Simulation summary

HSE06-D3(BJ)//r2SCAN+rVV10 run on α-cristobalite SiO2(101) surface with 4.9 NH2 groups per nm², etch step (*O)3Si(NH2) + H2O(g) → (*O)3Si(OH) + NH3(g) (H2O replacing NH2), 1.63 nm² cell (remark: r2SCAN+rVV10 missed its lab check on barriers; the surface is metastable, as it has a lower form) finished: activation energy from the adsorbed state = 1.48 eV, TS energy relative to isolated reactants = 0.95 eV, reverse barrier height measured from the adsorbed product state = 1.53 eV